1. surface-bound CH2CHCHCH2 on silicon-terminated tetragonal MoSi2(112): RPBE//rev-vdW-DF2 (remark: the same calculation in rev-vdW-DF2 missed its lab check on binding energies) Gibbs free energy change on adsorption (harmonic) at 200 °C and 10 Pa -0.02 eV, Gibbs free energy change on adsorption (harmonic) at 300 °C and 10 Pa 0.26 eV, Gibbs free energy change on adsorption (harmonic) at 400 °C and 10 Pa 0.55 eV
2. (CH3)2NNH2 adsorbate on Ru(0001): rev-vdW-DF2 (remark: this method missed its lab check on binding energies) Gibbs free energy change on adsorption (harmonic) at 200 °C and 10 Pa -0.43 eV, Gibbs free energy change on adsorption (harmonic) at 300 °C and 10 Pa -0.16 eV, Gibbs free energy change on adsorption (harmonic) at 400 °C and 10 Pa 0.11 eV
3. Al(CH3)ClF on the mixed aluminum/rhodium-terminated RhAl (110) surface: r2SCAN+rVV10//rev-vdW-DF2 (remark: the same calculation in rev-vdW-DF2 missed its lab check on binding energies; some starts fell apart, so it may be short-lived) Gibbs free energy change on adsorption (harmonic) at 200 °C and 10 Pa -0.79 eV, Gibbs free energy change on adsorption (harmonic) at 300 °C and 10 Pa -0.52 eV, Gibbs free energy change on adsorption (harmonic) at 400 °C and 10 Pa -0.25 eV
4. atomic I adsorbed on Ir(111): rev-vdW-DF2 (remark: this method missed its lab check on binding energies) Gibbs free energy change on adsorption (harmonic) at 200 °C and 10 Pa -2.11 eV, Gibbs free energy change on adsorption (harmonic) at 300 °C and 10 Pa -1.90 eV, Gibbs free energy change on adsorption (harmonic) at 400 °C and 10 Pa -1.69 eV
5. O2 adsorbed on Co/Si-terminated CoSi(100): RPBE//rev-vdW-DF2 (remark: the same calculation in rev-vdW-DF2 missed its lab check on binding energies; some starts fell apart, so it may be short-lived) Gibbs free energy change on adsorption (harmonic) at 200 °C and 10 Pa -0.47 eV, Gibbs free energy change on adsorption (harmonic) at 300 °C and 10 Pa -0.22 eV, Gibbs free energy change on adsorption (harmonic) at 400 °C and 10 Pa 0.03 eV
6. surface-bound WCl6 on silicon-terminated tetragonal WSi2(112): optB88-vdW//rev-vdW-DF2 (remark: the same calculation in rev-vdW-DF2 missed its lab check on binding energies; some starts fell apart, so it may be short-lived) Gibbs free energy change on adsorption (harmonic) at 200 °C and 10 Pa -1.20 eV, Gibbs free energy change on adsorption (harmonic) at 300 °C and 10 Pa -0.96 eV, Gibbs free energy change on adsorption (harmonic) at 400 °C and 10 Pa -0.73 eV
7. HMe-amd adsorbed on Rh(111), HMe-amd: N,N'-dimethylacetamidine: rev-vdW-DF2 (remark: this method missed its lab check on binding energies) Gibbs free energy change on adsorption (harmonic) at 200 °C and 10 Pa -0.48 eV, Gibbs free energy change on adsorption (harmonic) at 300 °C and 10 Pa -0.16 eV, Gibbs free energy change on adsorption (harmonic) at 400 °C and 10 Pa 0.16 eV
8. CH3 on the Si/Ti-terminated C54 TiSi2(131) surface (a < b < c setting): RPBE//rev-vdW-DF2 (remark: the same calculation in rev-vdW-DF2 missed its lab check on binding energies) Gibbs free energy change on adsorption (harmonic) at 200 °C and 10 Pa -0.54 eV, Gibbs free energy change on adsorption (harmonic) at 300 °C and 10 Pa -0.29 eV, Gibbs free energy change on adsorption (harmonic) at 400 °C and 10 Pa -0.05 eV
9. CH3OH adsorbed on Al/Co-terminated CoAl(110): optB88-vdW//rev-vdW-DF2 (remark: the same calculation in rev-vdW-DF2 missed its lab check on binding energies) Gibbs free energy change on adsorption (harmonic) at 200 °C and 10 Pa 0.49 eV, Gibbs free energy change on adsorption (harmonic) at 300 °C and 10 Pa 0.72 eV, Gibbs free energy change on adsorption (harmonic) at 400 °C and 10 Pa 0.94 eV
10. SiHI3(ads) on TaSi2(10-12) with Si termination: optB88-vdW//rev-vdW-DF2 (remark: the same calculation in rev-vdW-DF2 missed its lab check on binding energies) Gibbs free energy change on adsorption (harmonic) at 200 °C and 10 Pa 0.55 eV, Gibbs free energy change on adsorption (harmonic) at 300 °C and 10 Pa 0.81 eV, Gibbs free energy change on adsorption (harmonic) at 400 °C and 10 Pa 1.08 eV
11. Ni(CH2CHCH2)2 on the mixed aluminum/nickel-terminated NiAl (110) surface: r2SCAN+rVV10//rev-vdW-DF2 (remark: the same calculation in rev-vdW-DF2 missed its lab check on binding energies) Gibbs free energy change on adsorption (harmonic) at 200 °C and 10 Pa 0.24 eV, Gibbs free energy change on adsorption (harmonic) at 300 °C and 10 Pa 0.52 eV, Gibbs free energy change on adsorption (harmonic) at 400 °C and 10 Pa 0.79 eV
12. CoCp(CO)2 adsorbed on Co(0001): optB88-vdW//rev-vdW-DF2 (remark: the same calculation in rev-vdW-DF2 missed its lab check on binding energies) Gibbs free energy change on adsorption (harmonic) at 200 °C and 10 Pa -1.02 eV, Gibbs free energy change on adsorption (harmonic) at 300 °C and 10 Pa -0.71 eV, Gibbs free energy change on adsorption (harmonic) at 400 °C and 10 Pa -0.42 eV
13. atomic I adsorbed on Si-terminated MnP-type RhSi(011) (axes b < a < c): RPBE//rev-vdW-DF2 (remark: the same calculation in rev-vdW-DF2 missed its lab check on binding energies) Gibbs free energy change on adsorption (harmonic) at 200 °C and 10 Pa -0.92 eV, Gibbs free energy change on adsorption (harmonic) at 300 °C and 10 Pa -0.72 eV, Gibbs free energy change on adsorption (harmonic) at 400 °C and 10 Pa -0.51 eV
14. Ni(tmeda)Cl2 adsorbed on Ni/Si-terminated NiSi(010) (axes b < a < c), tmeda: tetramethylethylenediamine: r2SCAN+rVV10//rev-vdW-DF2 (remark: the same calculation in rev-vdW-DF2 missed its lab check on binding energies; may be bound too weakly, as this method favours another spin; some starts fell apart, so it may be short-lived) Gibbs free energy change on adsorption (harmonic) at 200 °C and 10 Pa -1.20 eV, Gibbs free energy change on adsorption (harmonic) at 300 °C and 10 Pa -0.92 eV, Gibbs free energy change on adsorption (harmonic) at 400 °C and 10 Pa -0.64 eV
15. AlCl2I(ads) on Al3Ti(110) with Al termination: RPBE//rev-vdW-DF2 (remark: the same calculation in rev-vdW-DF2 missed its lab check on binding energies) Gibbs free energy change on adsorption (harmonic) at 200 °C and 10 Pa 0.08 eV, Gibbs free energy change on adsorption (harmonic) at 300 °C and 10 Pa 0.35 eV, Gibbs free energy change on adsorption (harmonic) at 400 °C and 10 Pa 0.61 eV
16. CO(ads) on Mo3Si(110) with Si termination: optB88-vdW//rev-vdW-DF2 (remark: the same calculation in rev-vdW-DF2 missed its lab check on binding energies) Gibbs free energy change on adsorption (harmonic) at 200 °C and 10 Pa -0.50 eV, Gibbs free energy change on adsorption (harmonic) at 300 °C and 10 Pa -0.27 eV, Gibbs free energy change on adsorption (harmonic) at 400 °C and 10 Pa -0.04 eV